DFT results

formula; symmetry; theory; result
Li2SrAg2Sb2; R-3m; r2SCAN; "calculated density 5.73 g/cm3; E_compound − E_competing phases -15 meV/atom; energy of cohesion 2.93 eV/atom; N(EF) 0.08 per eV per atom"
Cd3TeS2; Cc; r2SCAN; "calculated density 5.17 g/cm3; E_compound − E_competing phases 23 meV/atom; energy of cohesion 2.60 eV/atom"
ScNbGe; P4/nmm; PBEsol; "calculated density 6.31 g/cm3; E_compound − E_competing phases -4 meV/atom; N(EF) 1.22 per eV per atom"
AuSbS; Pca21; r²SCAN+D4; "calculated density 7.73 g/cm3; E_compound − E_competing phases 32 meV/atom"